Calculated properties

With optB88-vdW//rev-vdW-DF2, we obtain for the bond scission of adsorbed Mo(OH) that gives MoO* and H* on molybdenum (321) (remark: the same calculation in rev-vdW-DF2 missed its lab check) a forward activation barrier from the adsorbed reactant of 0.93 eV.
Calculations on the reaction Co(tmeda)Cl2* → Co(CH3N(CH2)CH2CH2N(CH3)CH3)Cl2* + H* on Al/Co-terminated CoAl(110) (tmeda: tetramethylethylenediamine) with RPBE//rev-vdW-DF2 (remark: may include the slab's own magnetism) yield a forward activation barrier from the adsorbed reactant of 1.29 eV.
With optB88-vdW//rev-vdW-DF2, we obtain for the reaction MoI* → Mo* + I* on Si-terminated hexagonal MoSi2(10-11) (remark: the same calculation in rev-vdW-DF2 missed its lab check; the surface itself rearranges; the saddle is mainly another motion than the bond's breaking) a forward activation barrier from the adsorbed reactant of 1.06 eV.
With RPBE//rev-vdW-DF2, we obtain for the reaction Al(hfac)(CH3)* → Al(hfac)* + CH3* on Rh(111) (hfac: hexafluoroacetylacetonate) a forward activation barrier from the adsorbed reactant of 0.77 eV.
Calculations on the dissociation of adsorbed SiF2I into adsorbed SiFI and adsorbed F on the Si-terminated (021) surface of C49-TiSi2 (indexed with a < c < b) with RPBE//rev-vdW-DF2 (remark: a pose with a barely broken bond is lower) yield a forward activation barrier from the adsorbed reactant of 0.75 eV.
Calculations on the reaction IrCl(CO)3* → Ir(CO)3* + Cl* on Si-terminated IrSi(011) (axes b < a < c) with optB88-vdW//rev-vdW-DF2 (remark: the same calculation in rev-vdW-DF2 missed its lab check; it probably has a faster way to split) yield a forward activation barrier from the adsorbed reactant of 0.44 eV and an Ea,app (from the gas-phase reactant) of -2.44 eV.
With r²SCAN+rVV10//rev-vdW-DF2, we obtain for the reaction CH2CHCH* → CH2CCH* + H* on Al/Rh-terminated RhAl(110) (remark: the same calculation in rev-vdW-DF2 missed its lab check) a forward activation barrier from the adsorbed reactant of 0.85 eV.
Calculations on the elementary step Al(CH3)Br* → Al(CH3)* + Br* at the Al/Sc-terminated (111) surface of Al3Sc with rev-vdW-DF2 (remark: this method missed its lab check) yield a forward activation barrier from the adsorbed reactant of 0.16 eV.
Calculations on the bond scission of adsorbed CH3C(C)CCH2 that gives CH3C(C)CCH* and H* on ruthenium (0001) with r²SCAN+rVV10//rev-vdW-DF2 (remark: the same calculation in rev-vdW-DF2 missed its lab check) yield a forward activation barrier from the adsorbed reactant of 0.34 eV.
With RPBE//rev-vdW-DF2, we obtain for the reaction cyclo[C(CH2CH3)(SiH2)CHCHCHCH]* → cyclo[C(CH2CH3)(SiH)CHCHCHCH]* + H* on Ni-terminated δ-Ni2Si(100) (axes b < a < c) a forward activation barrier from the adsorbed reactant of 0.16 eV.
With r²SCAN+rVV10//rev-vdW-DF2, we obtain for the cleavage of one H atom from adsorbed Si3H8 to form SiH3SiH2SiH2* and H* on the Sc/Si termination of ScSi(010) (axes chosen so that c < a < b) (remark: the same calculation in rev-vdW-DF2 missed its lab check; it probably has a faster way to split) a forward activation barrier from the adsorbed reactant of 0.13 eV and an Ea,app (from the gas-phase reactant) of -2.23 eV.
Calculations on the reaction CH2CHNH2* → CHCHNH2* + H* on Si-terminated NiSi2(111) with rev-vdW-DF2 (remark: this method missed its lab check) yield a forward activation barrier from the adsorbed reactant of 1.25 eV and an Ea,app (from the gas-phase reactant) of 0.17 eV.
With r²SCAN+rVV10//rev-vdW-DF2, we obtain for the bond scission of adsorbed CH2CHCCH2 that gives CH2CHCCH* and H* on iridium (211) (remark: the same calculation in rev-vdW-DF2 missed its lab check) a forward activation barrier from the adsorbed reactant of 0.41 eV.
Calculations on the reaction SiF2I* → SiF2* + I* on Si-terminated tetragonal WSi2(112) with optB88-vdW//rev-vdW-DF2 (remark: the same calculation in rev-vdW-DF2 missed its lab check; the saddle has no imaginary mode on a rigid slab; the surface itself rearranges) yield a forward activation barrier from the adsorbed reactant of 0.15 eV.
With RPBE//rev-vdW-DF2, we obtain for the reaction Al(N(CH3)2)(Me-amd)* → Al(Me-amd)* + N(CH3)2* on Al-terminated θ-CuAl2(001) (Me-amd: N,N'-dimethylacetamidinate) a forward activation barrier from the adsorbed reactant of 0.61 eV.
Calculations on the reaction Ni(C2H5)Cl* → NiCl* + C2H5* on Al/Ni-terminated NiAl(110) with r²SCAN+rVV10//rev-vdW-DF2 (remark: the same calculation in rev-vdW-DF2 missed its lab check) yield a forward activation barrier from the adsorbed reactant of 0.77 eV.